Simulation summary

Within r²SCAN+rVV10, the reaction NH3(g) → NH2* + H* (dissociative adsorption; NH2 goes to the Ga atom and H to the N atom) at two bonded surface atoms (bare Ga and bare N) on clean GaN(10-10) under −3.0% biaxial strain (surface supercell of 1.24 nm²) is found to have a Bader charge on the reacting Ga atom in the transition state of 1.70 e and a Bader charge on the reacting H atom in the transition state of 0.50 e.